Simulation summary

The initial uptake of HfCl4 with no inhibitor on bare Cu(100) versus amorphous SiO2 with 4.1 OH per nm² (precursor at 10 Pa) was studied in transition-state theory on rev-vdW-DF2//r²SCAN+rVV10 (no better than guessing on published processes) (remark: this method missed its lab check on sticking probabilities; first steps on ideal surfaces, not a film's selectivity; one patch of a glass that a learned potential made; the limits are for a further step that takes 1 s or no time; the slab has a lower form; this approach missed its lab check on selectivity; uptake on Cu(100) may be too high), where its lower limit of log10 of the uptake-rate ratio Cu(100)/SiO₂ at 150 °C equals -6.5, its lower limit of log10 of the uptake-rate ratio Cu(100)/SiO₂ at 250 °C equals -7.9, its lower limit of log10 of the uptake-rate ratio Cu(100)/SiO₂ at 350 °C equals -8.5, its upper end of the range of log10(rate on Cu(100) / rate on SiO₂) for uptake at 150 °C equals 0.1, its upper end of the range of log10(rate on Cu(100) / rate on SiO₂) for uptake at 250 °C equals 0.4 and its upper end of the range of log10(rate on Cu(100) / rate on SiO₂) for uptake at 350 °C equals 1.0.